- lead iron bismuth oxide (Pb2FeBiO6) [C2/m], (010) face, t_film = 8.5 Å: r²SCAN+rVV10 (remark: not the ground state) highest spin moment of any atom 3.984 μB
- GaAlAsSb [Pmm2], (100) surface, 6.3 Å film: r2SCAN electron affinity (EA) 4.78 eV